r²SCAN run on intergranular diffusion of Ru along the Σ5 (310)[001] symmetrical tilt boundary in fcc Rh (remark: this method missed its lab check) finished: migration barrier of the pair of substitutional Ru and a vacancy on Rh sites (along [001]) = 0.96 eV, migration barrier of the pair of substitutional Ru and a vacancy on Rh sites (along [1-30]) = 1.11 eV, migration barrier of the Ru interstitial or interstitialcy (along [001]) = 0.35 eV